{"compound": "orthorhombic CoGa4PdSc2", "space_group": "Amm2, orthorhombic", "method": "r2SCAN", "nearest neighbours (Co–Ga) [Å]": 2.43, "nearest neighbours (Ga–Ga) [Å]": 2.49, "nearest neighbours (Pd–Ga) [Å]": 2.53, "nearest neighbours (Sc–Co) [Å]": 2.75, "nearest neighbours (Sc–Pd) [Å]": 2.76}
{"compound": "Ra3CdGe2O8", "space_group": "P-3m1", "method": "r2SCAN", "nearest neighbours (Ge–O) [Å]": 1.72, "nearest neighbours (Cd–O) [Å]": 2.30, "nearest neighbours (Ra–O) [Å]": 2.55}
{"compound": "monoclinic BH5NO9P2V", "space_group": "P21/c, monoclinic", "method": "r2SCAN+U", "nearest neighbours (H–O) [Å]": 0.97, "nearest neighbours (N–H) [Å]": 1.02, "nearest neighbours (B–O) [Å]": 1.46, "nearest neighbours (P–O) [Å]": 1.51, "nearest neighbours (V–O) [Å]": 1.95}
{"compound": "monoclinic Cl6CuMoRb", "space_group": "C2, monoclinic", "method": "r2SCAN+U+rVV10", "nearest neighbours (Cu–Cl) [Å]": 2.32, "nearest neighbours (Mo–Cl) [Å]": 2.43, "nearest neighbours (Rb–Cl) [Å]": 3.22}
{"compound": "orthorhombic Co2Mg3Y2", "space_group": "Cmmm, orthorhombic", "method": "r2SCAN", "nearest neighbours (Co–Co) [Å]": 2.22, "nearest neighbours (Y–Co) [Å]": 2.90, "nearest neighbours (Mg–Co) [Å]": 2.99, "nearest neighbours (Mg–Mg) [Å]": 3.20}
{"compound": "tetragonal PTe4Y5", "space_group": "I4/mmm, tetragonal", "method": "r2SCAN+rVV10", "nearest neighbours (Y–P) [Å]": 2.67, "nearest neighbours (Y–Te) [Å]": 3.03}
{"compound": "tetragonal CsMg2P3Zn2", "space_group": "P-4m2, tetragonal", "method": "r2SCAN", "nearest neighbours (Zn–P) [Å]": 2.42, "nearest neighbours (Mg–P) [Å]": 2.49, "nearest neighbours (Cs–P) [Å]": 3.80}
{"compound": "triclinic C10H16Cl2N4O3", "space_group": "P-1, triclinic", "method": "r2SCAN+rVV10", "nearest neighbours (H–O) [Å]": 0.99, "nearest neighbours (H–N) [Å]": 1.01, "nearest neighbours (C–H) [Å]": 1.08, "nearest neighbours (C–N) [Å]": 1.29, "nearest neighbours (C–O) [Å]": 1.31, "nearest neighbours (C–C) [Å]": 1.38}